Q: What does GGA-PBEsol give for FeTaS4 (P-6m2)?
A: The density of states within about 0.4 eV of the Fermi level is 0.575 states/eV per atom, the spin polarisation near the Fermi level is -11.68 % and the largest spin moment on one atom is 1.794 μB.

Q: What does r²SCAN give for a silver-on-gold substitution (AgAu) in tetragonal AuInSn₂ (P4mm) (25% Ag-doped) (remark: doubtful)?
A: The density of states within about 0.4 eV of the Fermi level is 0.398 states/eV per atom.